Formula  Space group  System  Functional  Remark  Result  lab value
delafossite YCuO2  R-3m  (10-10) plane strained biaxially by -1.2%  QSGW  -  computed E_gap 5.21 eV  unstrained YCuO2 (phase not stated): optical gap = 3.5 eV
monoclinic TiSeS4  P2/m  (100) plane strained biaxially by -3.6%, remaining dimensions unchanged  LDA  -  computed direct gap Eg,dir 0.488 eV  -
Rb3KCu2Sb2  Pm  -2.4% uniaxial strain along [100]  PBEsol  doubtful  hole conductivity effective mass (directional harmonic mean) 1.994 mₑ  -
monoclinic Ti2NbSiGe5  C2  under 8 GPa  r2SCAN  -  largest Ge–ligand distance in the first coordination shell 2.848 Å; volumetric strain -5.011 %  -
tetragonal RhPt5Al4  P4/mmm  -  r2SCAN  -  mean atomic volume 14.4 Å³/atom  -
trigonal CdHgZn4S6  P3m1  -  r2SCAN  -  average electron effective mass 0.18 mₑ  -
rhombohedral MgAlInHfO6  R3  -  PBEsol  -  total (electronic + ionic) dielectric constant 13.6  -
orthorhombic Na2ZnBr4  Cmmm  (001) plane strained biaxially by +1%  PBEsol  doubtful  hole conductivity effective mass (directional harmonic mean) 1.116 mₑ  -
hexagonal Ni3AgInBi  P-6m2  -  OFR2  doubtful: it includes the strain energy of another functional's geometry  formation enthalpy 0.29 eV per atom  -
Sc2Ge2O7  C2/m  on the lattice of Sc2Si2O7  r2SCAN  doubtful  average electron effective mass 0.55 mₑ  -
monoclinic Cu5Au5Sn2  P2  under 2.5 GPa  PBEsol  -  electronic DOS in a window of about ±0.4 eV centered on the Fermi energy 0.288 states/eV per atom  -
monoclinic As2SeSBr2  Pm  -  r²SCAN+rVV10  doubtful  average electron effective mass 0.43 mₑ  -
Au6InAl  P4/mmm  -  HSE06  -  computed E_gap 0.00 eV  -
monoclinic PbS3  P21/m  under 3 GPa  r²SCAN+rVV10  -  mean atomic volume 22.8 Å³/atom  -
CTe2  Cmce  at 1.5 GPa  LDA  -  electronic DOS in a window of about ±0.2 eV centered on the Fermi energy 0.206 states/eV per atom  -
tetragonal TiNbCo4Ag2  P-4m2  -  MACE-MPA-0 (machine-learned potential)  -  bulk modulus B 164 GPa  -